DFT results

H adatom on F-precovered, Si-terminated Mo3Si(110) (14.8 F/nm²), in-plane cell area 1.35 nm² by rev-vdW-DF2 (remark: the surface itself rearranges; the layer rearranges into a lower form than its reference; may include a further rebuilding of the surface) → d_min(H–Mo), adsorbate H to surface Mo 1.88 Å